First-principles data

Q: What does ωB97M-V/SMD//B3LYP-D4 give for the reaction of the F⁻ anion with the silicon nitride model compound SiF3-NHSiH3 to break the Si–N bond under aqueous conditions (4 further explicit waters, etchant at 1 mol/L, associative path) (remark: this method missed its lab check)?
A: The Int3 adduct free energy vs. free reactants (25 °C) is -57.9 kJ mol⁻¹, the ΔG‡ of TS4 (Si–N bond scission) measured from the separated reactants at 25 °C is -37.1 kJ mol⁻¹ and the G_rel of the product complex (25 °C, reference: infinitely separated reactants) is -51.8 kJ mol⁻¹.